Calculated properties

MgHg2ZnS4 (space group I-42m) by r2SCAN → formation enthalpy -0.75 eV/atom
SrUON2 (space group P4/mmm) by HSE06 → calculated minimum direct band gap 1.60 eV
Li2MgTiO4 (space group I-4m2) by r2SCAN → cell volume per atom 8.9 Å³/atom
KW2O6 (space group Fm-3m) by r2SCAN → Ep,mid/Ep,max of the three principal plasma energies 1, imaginary part of the interband dielectric function averaged over 800–2500 nm 0.3, average 700–1350 nm optical absorption per particle volume for a small spherical nanoparticle in water 46.9 μm² per μm³, average 400–700 nm optical absorption per particle volume for a small spherical nanoparticle in water 2.8 μm² per μm³